hexagonal YAuIn (space group P-62m) by DFT (r2SCAN) -> formation energy -0.87 eV per atom
triclinic Eu2HBO5 (space group P1) by DFT (r2SCAN) -> formation energy -2.65 eV per atom